Within r2SCAN with HSE06 band edges, O vacancy in scheelite LuNbO4 (I41/a) (remark: further charges may be stable) is found to have a double donor level (2+/1+) above Ev of 3.31 eV, a double donor level (2+/1+) below Ec of 2.04 eV, a donor level (1+/0) above Ev of 4.01 eV and a donor level (1+/0) below Ec of 1.34 eV.
Within r²SCAN, interstitial Mg (Mg_i) diffusion in zinc-blende gallium monophosphide (q=+2) is found to have a 3D migration barrier of 1.03 eV.
A Se monovacancy in ordered Mg0.75Hg0.25Se (P-43m, no. 215) (under the most favorable growth conditions for the defect) was studied in r2SCAN+rVV10 with HSE06 band edges (remark: further charges may be stable), where its defect formation energy ΔHD,q (q = +2, EF = EV) equals 0.09 eV, its defect formation energy ΔHD,q (q = +1, EF = EV) equals 1.74 eV and its defect formation energy ΔHD,q (q = 0, EF = EV) equals 2.34 eV.
Within r2SCAN+rVV10 with HSE06 band edges, a substitutional Si impurity at the N site in C4H6AgN3 (I-42d, no. 122) (site multiplicity 16, Wyckoff letter e, coordinates 0.12 0.72 0.23) is found to have a no. of unpaired electrons for defect charge +1 of 0.00, a no. of unpaired electrons for defect charge 0 of 1 and a no. of unpaired electrons for defect charge -1 of 0.00.
Within r2SCAN+rVV10, the (01-18) surface of MgHgSe2 (R3m) (ending in MgSe (out of MgHgSe2) over MgHgSe2, from the bulk band edges) is found to have an ionization potential of 5.99 eV.
Within r²SCAN, Ca migration by the interstitial mechanism in BN (hexagonal, charge +2) (remark: this method missed its lab check) is found to have a migration barrier in the (0 0 1) plane of 0.40 eV.
Within r²SCAN, the (010) facet of Ir5Co4 (Immm, no. 71) (terminated by Ir (out of Co2Ir) over 2 Co (out of Co2Ir), 3 Ir, Co2Ir, Co2Ir and 3 Ir) is found to have a change in distance of the outermost Ir atoms from the slab midplane on relaxation of -0.09 Å.
Interstitial Sb (Sb_i) diffusion in orthorhombic yttrium(III) fluoride (q=+3) was studied in r²SCAN, where its migration energy (Em) parallel to [0 1 0] equals 1.29 eV and its upper bound to the energy barrier for migration in three dimensions equals 1.86 eV.